DFT results

* reaction Ru(C6H6)(chd)* → Ru(cyclo[CCHCHCHCHCH])(chd)* + H* on Al-terminated RuAl(100) precovered with 6.2 CH3 per nm², 1.61 nm² cell, chd: 1,3-cyclohexadiene: rev-vdW-DF2 (remark: this method missed its lab check on clean surfaces' barriers; the barrier may be too high, as the path starts above the reactants' lowest state; it binds differently on the clean surface) coverage-induced shift of the transition-state energy from its clean-surface value, both relative to the gas phase 1.41 eV
* reaction Co(Me-amd)2* → Co(CH3NC(CH3)NCH2)(Me-amd)* + H* on Co/Si-terminated CoSi(100) precovered with 2.6 Me-amd per nm², 1.56 nm² cell, Me-amd: N,N'-dimethylacetamidinate: rev-vdW-DF2 (remark: this method missed its lab check on clean surfaces' barriers; the surface itself rearranges; the layer rearranges into a higher form than its reference, and a lower one may exist; the clean surface was searched harder than the layer; it binds differently on the clean surface) coverage-induced shift of the transition-state energy from its clean-surface value, both relative to the gas phase 3.70 eV